A (100)-oriented surface of ordered In₀.₄Ga₀.₆P₀.₈As₀.₂ [Imm2] (8.0 Å film) was studied in HISS, where its conduction band minimum below the vacuum level equals 3.85 eV.
The (001) surface of LuBiO4 [P2/c] (8.1 Å film) was studied in DFT (r2SCAN), where its conduction band minimum below the vacuum level equals 6.32 eV.
A sheet of Ga2TeS [P-3m1] (2 layers) was studied in rev-vdW-DF2, where its conduction band minimum below the vacuum level equals 4.90 eV.
A (100)-oriented surface of ordered Si₀.₅Ge₀.₅ [C2] (12.3 Å film, hydrogen-capped) was studied in DFT (r2SCAN), where its conduction band minimum below the vacuum level equals 3.52 eV.
A (010)-oriented surface of ordered Mg₀.₂₅Cd₀.₇₅S₀.₇₅Se₀.₂₅ [Cm] (10.3 Å film) was studied in DFT (r2SCAN), where its conduction band minimum below the vacuum level equals 3.97 eV.
A (100) film of SrSiAs2O8 (about 12 Å thick (on the ordered crystal's own axes)) was studied in HISS, where its conduction band minimum below the vacuum level equals 8.05 eV.
Within hybrid DFT (HSE06), a (112̄0)-oriented surface of AlRuSrO₆ [P312] (5.0 Å film) is found to have a conduction band minimum below the vacuum level of 5.96 eV.
Within hybrid DFT (HSE06), the (10-10) surface of PbSnSSe [R-3m] (6.0 Å film) is found to have a conduction band minimum below the vacuum level of 3.95 eV.
Within hybrid DFT (HSE06), a freestanding sheet of cobalt(II) fluorosulfate (CoS₂O₆F₂) [P3̄] (1 layer) is found to have a conduction band minimum below the vacuum level of 3.28 eV.
A (112̄0)-oriented surface of Ga₅N₂As₂Sb [R3m] (5.6 Å film) was studied in r2SCAN+D3(BJ), where its conduction band minimum below the vacuum level equals 4.36 eV.
A (010)-oriented surface of Pb₄O₂SBr₂ [C2/m] (4.1 Å film) was studied in DFT (PBEsol), where its conduction band minimum below the vacuum level equals 2.93 eV.
A (110)-oriented surface of PbSrSe₂ [P4/mmm] (15.4 Å film) was studied in vdW-DF3-opt2, where its conduction band minimum below the vacuum level equals 3.57 eV.
A (112̄0)-oriented surface of CrLiCs₂Br₆ [P3̄m1] (11.2 Å film) was studied in DFT (PBEsol), where its conduction band minimum below the vacuum level equals 4.46 eV.
A sheet of In2TeSe [P63mc] (2 layers) was studied in vdW-DF2 (remark: doubtful), where its conduction band minimum below the vacuum level equals 5.79 eV.
Within HISS, a (010)-oriented surface of Ti₂HfGeO₈ [Immm] (9.7 Å film) is found to have a conduction band minimum below the vacuum level of 5.22 eV.
Within HISS, a (101̄0)-oriented surface of Cd₃S₂Te [P6₃mc] (7.4 Å film) is found to have a conduction band minimum below the vacuum level of 3.84 eV.